Q: What does r2SCAN meta-GGA give for a (001)-oriented Bi2EuO4I surface (space group #123) (terminated by half a plane of I over Bi)?
A: The isotropic part of the surface stress tensor (positive for tension) is 0.7 N/m.